According to r2SCAN, MgB in P63/mmc (face: (0 0 1)) has a weighted surface energy γ̄ (Wulff shape) of 0.83 J/m2, an equilibrium morphology flatness of 1.09, a crystal elongation from the Wulff construction of 1, a sphericity (Wulff construction) of 0.93, a formation energy E_f of 5 nm NPs of 0.267 eV/atom and a relative area of the {0001} form in the equilibrium morphology of 21 %.

At the r²SCAN+rVV10 level, Ag2HgGeTe4 in P-42m, no. 111 (remark: with most of the surface rearranged) shows a weighted surface energy γ̄ (Wulff shape) of 0.25 J/m2, a percentage of total facet area from the dominant form in the equilibrium morphology of 51 %, an equilibrium morphology flatness of 1.38, a crystal elongation from the Wulff construction of 1 and a formation energy E_f of 5 nm NPs of 0.016 eV/atom.

According to r2SCAN, Ta4N5 (tantalum nitride) in I4/m, no. 87 has a weighted surface energy γ̄ (Wulff shape) of 1.60 J/m2, a percentage of total facet area from the dominant form in the equilibrium morphology of 60 %, an equilibrium morphology flatness of 1.02, a crystal elongation from the Wulff construction of 1, a sphericity (Wulff construction) of 0.83 and a formation energy E_f of 5 nm NPs of -1.108 eV/atom.

At the r²SCAN+rVV10 level, Hf6TaIn3C6Bi2 in P-3m1, no. 164 (face: (0 1 7)) shows a weighted surface energy γ̄ (Wulff shape) of 0.54 J/m2, a percentage of total facet area from the dominant form in the equilibrium morphology of 72 %, an equilibrium morphology flatness of 5.65, a crystal elongation from the Wulff construction of 1, a sphericity (Wulff construction) of 0.56 and a formation energy E_f of 5 nm NPs of -0.632 eV/atom.

At the r²SCAN+rVV10 level, CsNi20Sn4Te8 (cesium nickel tin telluride) in Cmmm, no. 65 shows a weighted surface energy γ̄ (Wulff shape) of 0.38 J/m2, a percentage of total facet area from the dominant form in the equilibrium morphology of 75 %, an equilibrium morphology flatness of 5.91, a crystal elongation from the Wulff construction of 1, a sphericity (Wulff construction) of 0.58 and a formation energy E_f of 5 nm NPs of -0.139 eV/atom.

According to r²SCAN+rVV10, Cs2HgSnS4 in P21/c has a weighted surface energy γ̄ (Wulff shape) of 0.22 J/m2, a percentage of total facet area from the dominant form in the equilibrium morphology of 50 %, an equilibrium morphology flatness of 1.11, a crystal elongation from the Wulff construction of 1.33, a sphericity (Wulff construction) of 0.89 and a formation energy E_f of 5 nm NPs of -0.836 eV/atom.

According to r2SCAN, AlB4 (aluminum boride) in Pnma, no. 62 has a weighted surface energy γ̄ (Wulff shape) of 1.15 J/m2, an equilibrium morphology flatness of 1.19, a crystal elongation from the Wulff construction of 1.19, a sphericity (Wulff construction) of 0.94 and a formation energy E_f of 5 nm NPs of 0.179 eV/atom.

According to r2SCAN, Pd5ZnI (palladium zinc iodide) in P4/mmm, no. 123 (face: (0 0 1)) has a weighted surface energy γ̄ (Wulff shape) of 0.70 J/m2, a percentage of total facet area from the dominant form in the equilibrium morphology of 45 %, an equilibrium morphology flatness of 2.01, a crystal elongation from the Wulff construction of 1, a sphericity (Wulff construction) of 0.85 and a formation energy E_f of 5 nm NPs of -0.057 eV/atom.

According to r²SCAN+rVV10, yttrium disilicate (Y2Si2O7) in P21/m, no. 11 has a weighted surface energy γ̄ (Wulff shape) of 1.33 J/m2, a percentage of total facet area from the dominant form in the equilibrium morphology of 21 %, an equilibrium morphology flatness of 1.13, a crystal elongation from the Wulff construction of 1.03, a sphericity (Wulff construction) of 0.93 and a formation energy E_f of 5 nm NPs of -3.411 eV/atom.

According to r2SCAN, Lu4Te5 (lutetium telluride) in I4/m, no. 87 (face: (0 0 1)) has a weighted surface energy γ̄ (Wulff shape) of 0.41 J/m2, a percentage of total facet area from the dominant form in the equilibrium morphology of 62 %, an equilibrium morphology flatness of 1.23, a crystal elongation from the Wulff construction of 1, a sphericity (Wulff construction) of 0.80 and a formation energy E_f of 5 nm NPs of -1.333 eV/atom.

According to r2SCAN, KBa2HfTaO7 in P4/nmm, no. 129 has a weighted surface energy γ̄ (Wulff shape) of 0.50 J/m2, a percentage of total facet area from the dominant form in the equilibrium morphology of 65 %, an equilibrium morphology flatness of 3.63, a crystal elongation from the Wulff construction of 1, a sphericity (Wulff construction) of 0.69 and a formation energy E_f of 5 nm NPs of -3.163 eV/atom.

At the r2SCAN level, Zr5Cd4SnB8 (zirconium cadmium tin boride) in R3m, no. 160 shows a weighted surface energy γ̄ (Wulff shape) of 1.19 J/m2, a percentage of total facet area from the dominant form in the equilibrium morphology of 57 %, an equilibrium morphology flatness of 3.21, a crystal elongation from the Wulff construction of 1, a sphericity (Wulff construction) of 0.75 and a formation energy E_f of 5 nm NPs of -0.564 eV/atom.

According to r2SCAN, Cs2HfO3 (cesium hafnium oxide) in Cmcm, no. 63 has a weighted surface energy γ̄ (Wulff shape) of 0.41 J/m2, a percentage of total facet area from the dominant form in the equilibrium morphology of 46 %, an equilibrium morphology flatness of 1.04, a crystal elongation from the Wulff construction of 1.85, a sphericity (Wulff construction) of 0.89 and a formation energy E_f of 5 nm NPs of -2.622 eV/atom.

According to r2SCAN, KTi4N5 (potassium titanium nitride) in R-3m, no. 166 has a weighted surface energy γ̄ (Wulff shape) of 0.81 J/m2, a percentage of total facet area from the dominant form in the equilibrium morphology of 57 %, an equilibrium morphology flatness of 2.14, a crystal elongation from the Wulff construction of 1, a sphericity (Wulff construction) of 0.77 and a formation energy E_f of 5 nm NPs of -1.536 eV/atom.

According to r²SCAN+rVV10, SrTh5Sb3 in I4/mmm has a weighted surface energy γ̄ (Wulff shape) of 0.85 J/m2, a percentage of total facet area from the dominant form in the equilibrium morphology of 47 %, an equilibrium morphology flatness of 2.04, a crystal elongation from the Wulff construction of 1, a sphericity (Wulff construction) of 0.83 and a formation energy E_f of 5 nm NPs of -0.556 eV/atom.

According to r²SCAN+rVV10, CsZn5GaS7 (cesium zinc gallium sulfide) in Pmn21, no. 31 has a weighted surface energy γ̄ (Wulff shape) of 0.41 J/m2, a percentage of total facet area from the dominant form in the equilibrium morphology of 57 % and an equilibrium morphology flatness of 2.19.